With r2SCAN molecular dynamics, we obtain for one impact of a neutral 15 eV Ar atom on unsupported monolayer h-BN (incident along the normal, aimed at a point 0.1 Å from the highest B atom, on a line that passes 0.10 Å from B at the top and 1.38 Å from N at the top, slab at 0 K, depths below the host's highest atom, negative above it) (remark: one trajectory, not a mean) an instantaneous depth of the bombarding particle 91.5 fs into the trajectory of -1.99 Å and an instantaneous depth of the bombarding particle 121.1 fs into the trajectory of -2.61 Å.

Calculations on one impact of a neutral 25 eV Ar atom on clean β-Si3N4 (0001) surface after reconstruction (incident along the normal, aimed at a point 0.1 Å from the highest atom, which is N, on a line that passes 0.10 Å from N at the top and 1.47 Å from Si 0.6 Å below the top, slab at 0 K, depths below the host's highest atom, negative above it) with r2SCAN molecular dynamics (remark: one trajectory, not a mean) yield an instantaneous depth of the bombarding particle 1.2 fs into the trajectory of -3.37 Å, an instantaneous depth of the bombarding particle 7.1 fs into the trajectory of -2.72 Å, an instantaneous depth of the bombarding particle 13.1 fs into the trajectory of -2.07 Å, an instantaneous depth of the bombarding particle 19.7 fs into the trajectory of -1.44 Å, an instantaneous depth of the bombarding particle 23 fs into the trajectory of -1.19 Å and an instantaneous depth of the bombarding particle 31.3 fs into the trajectory of -0.78 Å.

Calculations on one impact of a neutral 50 eV Ar atom on Si(100)-(2×1) with Br-saturated dimers (1 Br on each dimer Si) (incident at 55° from the normal, on a line that passes 1.80 Å from Br 2.1 Å above the top and 1.84 Å from Br 2.1 Å above the top, slab at 0 K, depths below the host's highest atom, negative above it) with r2SCAN molecular dynamics (remark: one trajectory, not a mean) yield an instantaneous depth of the bombarding particle 0.8 fs into the trajectory of -5.67 Å, an instantaneous depth of the bombarding particle 5 fs into the trajectory of -5.30 Å, an instantaneous depth of the bombarding particle 9.2 fs into the trajectory of -4.93 Å, an instantaneous depth of the bombarding particle 13.4 fs into the trajectory of -4.56 Å, an instantaneous depth of the bombarding particle 17.6 fs into the trajectory of -4.18 Å and an instantaneous depth of the bombarding particle 21.8 fs into the trajectory of -3.81 Å.

Calculations on one impact of a neutral 25 eV Ar atom on α-cristobalite SiO2(101) with 2.4 OSiMe3 and 2.4 OH per nm² (incident along the normal, aimed at a point 0.1 Å from the highest Si atom, on a line that passes 0.87 Å from H 2.2 Å above the top and 1.28 Å from C 1.2 Å above the top, slab at 0 K, depths below the host's highest atom, negative above it) with r2SCAN molecular dynamics (remark: one trajectory, not a mean) yield an instantaneous depth of the bombarding particle 40.6 fs into the trajectory of -1.43 Å, an instantaneous depth of the bombarding particle 46.2 fs into the trajectory of -1.31 Å, an instantaneous depth of the bombarding particle 96.6 fs into the trajectory of -2.15 Å, an instantaneous depth of the bombarding particle 142.1 fs into the trajectory of -3.11 Å, an instantaneous depth of the bombarding particle 164.7 fs into the trajectory of -3.58 Å and an instantaneous depth of the bombarding particle 210.4 fs into the trajectory of -4.55 Å.

With r2SCAN molecular dynamics, we obtain for one impact of a neutral 50 eV Xe atom on bare monoclinic HfO2(-111) (incident along the normal, aimed at a point 0.1 Å from the highest Hf atom, on a line that passes 1.69 Å from O at the top and 0.10 Å from Hf 0.9 Å below the top, slab at 0 K, depths below the host's highest atom, negative above it) (remark: one trajectory, not a mean) an instantaneous depth of the bombarding particle 1.3 fs into the trajectory of -3.84 Å, an instantaneous depth of the bombarding particle 8.9 fs into the trajectory of -3.19 Å, an instantaneous depth of the bombarding particle 16.5 fs into the trajectory of -2.54 Å, an instantaneous depth of the bombarding particle 24.1 fs into the trajectory of -1.89 Å, an instantaneous depth of the bombarding particle 31.9 fs into the trajectory of -1.24 Å and an instantaneous depth of the bombarding particle 41.3 fs into the trajectory of -0.65 Å.

Calculations on one impact of a neutral 5 eV O atom on TiN(100) surface without adsorbates (incident along the normal, aimed at a point 0.1 Å from the highest Ti atom, on a line that passes 0.10 Å from Ti 0.2 Å below the top and 0.10 Å from N 2.2 Å below the top, slab at 0 K, depths below the host's highest atom, negative above it) with r2SCAN molecular dynamics (remark: one trajectory, not a mean) yield an instantaneous depth of the bombarding particle 43.3 fs into the trajectory of -2.61 Å.

Calculations on one impact of a neutral 35 eV Ar atom on F-bearing amorphous Al2O3, rearranged (incident along the normal, on a line that passes 1.32 Å from F 0.7 Å above the top and 1.45 Å from Al 0.5 Å below the top, slab at 0 K, depths below the host's highest atom, negative above it) with r2SCAN molecular dynamics (remark: one trajectory, not a mean; a learned potential made the glass) yield an instantaneous depth of the bombarding particle 1 fs into the trajectory of -3.64 Å, an instantaneous depth of the bombarding particle 6 fs into the trajectory of -2.99 Å, an instantaneous depth of the bombarding particle 11 fs into the trajectory of -2.34 Å, an instantaneous depth of the bombarding particle 16.1 fs into the trajectory of -1.71 Å, an instantaneous depth of the bombarding particle 21.4 fs into the trajectory of -1.11 Å and an instantaneous depth of the bombarding particle 27.1 fs into the trajectory of -0.52 Å.